Computed values

When thermal ALD of Mo on Mo(321) from Mo(N(CH3)2)4, then HCOOH (doses: 10 Pa for 2 s then 100 Pa for 10 s, with 5 s purges) is calculated with a mean-field microkinetic model on rev-vdW-DF2 (worse than guessing on published processes) (remark: this model missed its lab check; every site acts as a step edge in the model; the model has no sink for the precursor's carbon, so any that stays limits growth; saturation is unsure, as dense layers rebuild the surface; no growth of Mo, with solid C favoured; that may be false, as this functional puts deposition too far uphill), the net Mo gain per ALD cycle at a substrate temperature of 100 °C is 0.00 atoms/nm² and the net Mo gain per ALD cycle at a substrate temperature of 200 °C is 0.00 atoms/nm².